First-principles data

Calculations on the reaction PH2(tBu) → PH(tBu)* + H* (opening one of the surface's Si-O bonds; PH2(tBu) = (tert-butyl)phosphine) on amorphous SiO₂ after drying, with exposed, strained Si and a free OH coverage of 1.4 per nm² (1.45 nm² cell, gas at 10 Pa) with transition-state theory on HSE06-D3(BJ)//r²SCAN+rVV10 (remark: r2SCAN+rVV10 missed its lab check on sticking probabilities; one patch of a glass that a learned potential made; the slab has a lower form; with estimated vibrations) yield a log10 of the rate constant of the reaction from the adsorbed state in s⁻¹ (250 °C) of 2.4.

With transition-state theory on optB88-vdW//r²SCAN+rVV10, we obtain for the reaction [C2H3O2]* + WCl5 → Cl* + [C2H3O2]WCl4 at a full inhibitor layer of acetic acid (bound by AcOH + NH2* → C2H3O2* + NH3; 4.3 per nm²), less one molecule per cell, on amorphous Si₃N₄, surface groups: 4.3 NH₂/nm² + 4.3 NH/nm² (1.16 nm² cell, gas at 10 Pa) (remark: not checked against measurements; its edge-sharing tetrahedra may be unusually reactive; one patch of a glass that a learned potential made; the slab has a lower form; with estimated vibrations) a log10 of the rate constant of the reaction from the adsorbed state in s⁻¹ (400 °C) of -1.2.